At the TASK on r2SCAN geometries level, Ta-doped ZnO (P63mc, 1.39% of Zn sites substituted, 5.9×10²⁰ cm⁻³) (neutral dopants in a periodic supercell, lattice constants fixed at the undoped r2SCAN values, 3m site symmetry, without SOC) (remark: not checked against measurements; another form is close in energy, and other methods may prefer it) shows a Fermi energy measured from the bottom of the conduction band in the dopant-free host with as many added electrons and a uniform neutralizing background of 0.793 eV.

According to r2SCAN, heavily S-doped GaAlAs2 (P-4m2) with 1.56% substitution on the As sublattice (3.4×10²⁰ cm⁻³) (ordered alloy, neutral dopants in a periodic supercell, undoped r2SCAN lattice parameters, without SOC) (remark: not checked against measurements; the sampled k-points may miss some valleys) has a Fermi energy measured from the bottom of the conduction band in the dopant-free host with as many added electrons and a uniform neutralizing background of 0.355 eV.